O_i near the a-Al2O3/a-InGaZn4O7 interface, 5.7 Å deep in the a-InGaZn4O7 layer measured from interface 1, with bonds to 1 Ga and 2 Zn when charged +1, and to 3 Ga when charged -2 / DFT (r2SCAN) (remark: one site in one model; shallow levels aren't counted; includes a wider rearrangement of the stack; the defect moves or rebonds away from this site; its depth differs with its charge) / lowest-formation-energy charge state with the Fermi level at the valence band edge of amorphous InGaZn4O7: 1 e / stable charge state with the Fermi level at the conduction band minimum of a-InGaZn4O7: -2 e